Calculated properties

Within rev-vdW-DF2, CH<sub>3</sub>C(C)CH<sub>3</sub>(ads) → CH<sub>3</sub>C(C)CH<sub>2</sub>(ads) + H(ads) on Si-terminated TaSi<sub>2</sub>(10-12) is found to have a r(C···H) of the scissile bond in the transition structure of 1.68 Å, an imaginary frequency of the transition state (magnitude, rigid slab) of 778 1/cm, a net atomic Bader charges summed over the adsorbate in the transition state of -1.89 e and a zero-point energy contribution to the forward activation barrier of -0.18 eV.

Within DD-RSH-CAM, P incorporated on the N sublattice in wurtzite aluminum nitride in P6<sub>3</sub>mc is found to have a (+2/+1) charge transition level above the VBM of 1.16 eV, a (+2/+1) charge transition level below the CBM of 5.24 eV, a (+1/0) charge transition level above the VBM of 1.48 eV and a (+1/0) charge transition level below the CBM of 4.91 eV.

Within HSE06 ΔSCF on r2SCAN+rVV10 geometries, a Cl atom (bonded to Al) of intact adsorbed AlCl3 on surface-hydroxylated m-HfO<sub>2</sub>(-111) (2.3 OH_t and 2.3 OH_br per nm²) (surface coverage 0.76 nm⁻²) (remark: not checked against measurements) is found to have a Cl 2p3/2 binding energy minus that of Cl bonded to Al in gaseous AlCl<sub>3</sub> of -3.51 eV.

the reaction Co(acac)2(g) + 2 SiH4(g) → CoSi2(s) + 2 CH3CCH(g) + C2H4(g) + 2 CO(g) + 3 H2(g) + 2 H2O(g) (acac: acetylacetonate) was studied in optB88-vdW//rev-vdW-DF2 (remark: this method missed its lab check, putting depositions too far uphill), where its ΔE<sub>rxn</sub> (electronic) equals 4.69 eV, its Gibbs free energy change at 200 °C for gaseous reactants and products each at 1 bar equals -0.70 eV, its Gibbs free energy change at 300 °C for gaseous reactants and products each at 1 bar equals -1.73 eV and its Gibbs free energy change at 400 °C for gaseous reactants and products each at 1 bar equals -2.77 eV.

the C<sub>2</sub>H<sub>2</sub> + O → CHC + OH reaction with all species adsorbed on Ni(111) was studied in harmonic transition-state theory on rev-vdW-DF2 (remark: this method missed its lab check on barriers), where its log10 of the forward rate constant in s⁻¹ at 200 °C, per site at unit coverages equals -2.0, its log10 of the forward rate constant in s⁻¹ at 300 °C, per site at unit coverages equals 0.7, its log10 of the forward rate constant in s⁻¹ at 400 °C, per site at unit coverages equals 2.7 and its log10 of the reverse rate coefficient in s⁻¹ per surface site at 300 °C, for unit coverages of the reacting species equals 4.9.

Within rev-vdW-DF2, an adlayer of atomic N on Mo/Si-terminated tetragonal MoSi2(110) (1.25 nm² cell) (remark: the surface itself rearranges; at best metastable in rev-vdW-DF2; lies above a mixture of thinner and denser layers in rev-vdW-DF2; may be far too high, as forms that rebuild the surface were set aside) is found to have a work function Φ at 11.2 nm⁻² of 5.49 eV and a layer-averaged Bader charge of the adsorbates at a surface density of 11.2 nm⁻² of -1.98 e.

CH<sub>3</sub>OH adsorbed on Mo(110) in the presence of 1.7 preadsorbed ethylbenzene molecules per nm² (1.75 nm² cell, PhEt: ethylbenzene) was studied in RPBE//rev-vdW-DF2 (remark: the same calculation in rev-vdW-DF2 missed its lab check on clean surfaces; the search may have missed a lower arrangement of the layer; the clean surface's cell may differ in width), where its change in adsorption energy relative to the clean surface (positive = weaker binding) equals 0.42 eV.

An In atom (bonded to 6 O; 3.33 Å from the defect) at an O vacancy holding one H (charge +1; as H on metal; the missing O was bonded to 1 In and 2 Ga; nearest metals Ga at 1.8 Å, In at 2.3 Å, Ga at 2.7 Å, In at 3.6 Å and In at 3.6 Å) in a-In–Ga–Zn–O with cation ratio In:Ga:Zn = 4:1:1 was studied in r2SCAN (remark: such values missed their lab check, which had only other elements; a learned potential made the glass; the sign means little, as η is near 1), where its ¹¹⁵In quadrupole coupling C_Q (eQV_zz/h) equals -123 MHz and its asymmetry parameter η of the electric field gradient tensor equals 0.90.

[SiO<sub>2</sub>F(OH)]2- (solvent: water) (tetrahedral shape, 2S + 1 = 1) was studied in B3LYP-D4/C-PCM with no outer waters, where its bond distance between Si and F equals 1.686 Å, its Si–O bond length for the oxo ligand equals 1.589 Å and its d(Si–OH) equals 1.704 Å.

an N vacancy near the interface of Si<sub>3</sub>N<sub>4</sub> on the polar faces of Al<sub>0.25</sub>Ga<sub>0.75</sub>N (0.8-Å depth in Al<sub>0.25</sub>Ga<sub>0.75</sub>N relative to interface 2, (000-1) (N-polar) Al<sub>0.25</sub>Ga<sub>0.75</sub>N face adjoining Si<sub>3</sub>N<sub>4</sub>, bonded to 3 Ga plus 1 Si atoms) was studied in HISS (remark: one site in one model; not converged with the cell's size; the same calculation in HSE06 missed its lab check), where its defect effective U parameter centered on charge state -2 equals 0.32 eV.

Within ωB97X-D3(BJ), gaseous Sn(NH2)⁺ (singlet, cation of: amidotin) is found to have a stockholder (Hirshfeld) charge on Sn of 0.99 e and a net charge on the amido ligand from Hirshfeld population analysis of 0.01 e.

Within RPBE on r2SCAN geometries, amorphous Ru<sub>46</sub>W<sub>28</sub>N<sub>26</sub> with one added Mo atom (initially placed in the largest voids and relaxed, averaged over sites) (remark: the same calculation in r2SCAN missed its lab check; a learned potential made the glass; other atoms move most in some hops; some hops don't start from their lowest state; single hops understate the barrier to diffusion) is found to have a lowest hopping barrier (single jump) of 1.09 eV and a solution energy at the easiest hop's saddle against bulk Mo of 1.51 eV.

the gas-phase reaction TaCl5 + SiH4 → TaHCl4 + SiH3Cl was studied in transition-state theory on ωB97M-V//PBE0-D3(BJ) (remark: not checked against measurements), where its log10 of the rate per molecule in s⁻¹ at a co-reactant partial pressure of 100 Pa and 200 °C equals -5.1, its log10 of the rate per molecule in s⁻¹ at a co-reactant partial pressure of 100 Pa and 300 °C equals -3.7 and its log10 of the rate per molecule in s⁻¹ at a co-reactant partial pressure of 100 Pa and 400 °C equals -2.7.

An O atom (bonded to 1 Ga and 3 Zn at 1.81 to 2.07 Å) in a-In–Ga–Zn–O with cation ratio In:Ga:Zn = 2:1:2 (undefected host, quenched structure no. 1) was studied in r2SCAN with semicore states (remark: such values missed their lab check; a learned potential made the glass), where its ¹⁷O C_Q equals 2.64 MHz.

Pca2₁ HfO<sub>2</sub> with 12.5% Y on cation sites and 6.25% F on anion sites (stress-free, Hf<sub>28</sub>Y<sub>4</sub>O<sub>60</sub>F<sub>4</sub> SQS supercell, one configuration) was studied in PBEsol (remark: not checked against measurements), where its orientationally averaged ε<sub>∞</sub> equals 4.89.

Within HSE06 on r2SCAN geometries, an O atom (bonded to 1 In and 2 Zn; 3.47 Å from the defect) at an O vacancy holding one H (charge +1; as H on metal; the missing O was bonded to 1 In and 2 Ga; nearest metals Ga at 1.9 Å, Ga at 1.9 Å, In at 2.7 Å, Zn at 3.4 Å and In at 3.5 Å) in a-In–Ga–Zn–O with cation ratio In:Ga:Zn = 1:3:2 (remark: such values missed their lab check; a learned potential made the glass) is found to have a ¹⁷O C_Q of 6.30 MHz.

Within PBEsol, one Ru atom adsorbed on two W monolayers grown pseudomorphically on Ta(110) (remark: the same calculation in r2SCAN+rVV10 missed its lab check on metal adatoms; the added element's arrangement is assumed) is found to have a ΔE<sub>ads</sub> from the free atom (negative = exothermic) of -7.389 eV.

Within transition-state theory on PBE0-D3(BJ), the gas-phase reaction SiMe3(OEt) + NH3 → SiMe2(NH2)(OEt) + CH4 (remark: not checked against measurements; the barrier from the reactants' complex may be much higher) is found to have a log10 of the rate per molecule in s⁻¹ at a co-reactant partial pressure of 100 Pa and 200 °C of -18.5, a log10 of the rate per molecule in s⁻¹ at a co-reactant partial pressure of 100 Pa and 300 °C of -14.8 and a log10 of the rate per molecule in s⁻¹ at a co-reactant partial pressure of 100 Pa and 400 °C of -12.2.

Within HSE06 (partly with r2SCAN force constants) + T-matrix and Boltzmann transport, Ca incorporated on the Sn sublattice in rutile tin dioxide (charge state -2, free-carrier scattering neglected, defect concentration 1 × 10²⁰ cm⁻³, directionally averaged) (remark: the same calculation in r2SCAN missed its lab check on dopants that give free carriers) is found to have a lattice thermal conductivity at 300 K with defect scattering from the mass difference only of 42.1 W m-1 K-1.

Within ωB97M-V//ωB97X-D3(BJ), the reaction Co(CO)<sub>2</sub>(NO)(N<sub>2</sub>)⁺(g) → Co(CO)<sub>2</sub>(NO)⁺(g) + N<sub>2</sub>(g) (remark: not checked against measurements; spin-contaminated) is found to have a reaction energy for dissociation at 0 K of 0.44 eV.

Within r2SCAN on HSE06 geometries, a complex of interstitial C and Al incorporated on the Si sublattice in 4H-silicon carbide (4H polytype, charge 0, spin 1/2, on the quasi-cubic site of Si, about Cs symmetry, nucleus: Al with 5 C at 1.94 to 2.17 Å, part of the defect, 2.17 Å from the atom with the most spin) (remark: the isotropic part lacks core polarization) is found to have a ²⁷Al Fermi contact coupling A<sub>iso</sub> of -5.36 MHz and a ²⁷Al dipolar hyperfine coupling b (A<sub>∥</sub> = a<sub>iso</sub> + 2b) of -0.26 MHz.

The reaction AcOH → OAc* + H* (by O-H scission; AcOH = acetic acid) on a-Ta<sub>2</sub>O<sub>5</sub> slab with 4.7 surface OH per nm² (1.27 nm² supercell, gas pressure 10 Pa) was studied in transition-state theory on r2SCAN+rVV10 (remark: this method missed its lab check on sticking probabilities; one patch of a glass that a learned potential made; the slab has a lower form; with estimated vibrations), where its log10 of the prefactor of the reaction from the adsorbed state in s⁻¹ at 250 °C equals 12.4 and its lg(k/s⁻¹) for the reaction starting from the adsorbed state, 250 °C equals 9.2.

Within PBEsol ΔSCF on r2SCAN+rVV10 geometries, a surface Rh atom (bonded to 9 Rh, and to O of the adsorbate; 0.1 Å above the adsorbate-free surface's top heavy atom; one of 2 alike) beside the adsorbed product of the step MoO2Cl2 → MoO2Cl* + Cl* on bare Rh(111) (coverage 1.01 per nm²) (remark: its lab check passed, but had no case like this; the product may have lower forms) is found to have a Rh 3d5/2 core-level binding energy relative to E<sub>F</sub> (calibrated against one experimental peak) of 307.06 eV and a Rh 3d5/2 binding energy shift relative to the substrate peak of -0.16 eV.

the gas-phase dissociative ionization e⁻ + SnMe2(CF3) → SnMe2⁺ + CF3 + 2 e⁻ was studied in r2SCAN-D4//ωB97X-D3(BJ) (remark: not checked against measurements), where its thermochemical reaction threshold ΔE(0 K) equals 9.25 eV.